First-principles data

bare W(110) versus amorphous Si3N4 with 4.3 NH2 and 4.3 NH per nm², initial uptake of tetrakis(ethylmethylamido)hafnium after the inhibitor 3-hexyne (100 Pa; a full layer wherever it stays), precursor at 10 Pa
functional: transition-state theory on r2SCAN+rVV10 (no better than guessing on published processes)
remark: this method missed its lab check on sticking probabilities; first steps on ideal surfaces, not a film's selectivity; one patch of a glass that a learned potential made; the slab has a lower form; this approach missed its lab check on selectivity; uptake on W(110) is rough
log10 of the uptake rate on W(110) over that on Si3N4 (150 °C): -24.1
log10 of the uptake rate on W(110) over that on Si3N4 (250 °C): -20.2
log10 of the uptake rate on W(110) over that on Si3N4 (350 °C): -17.3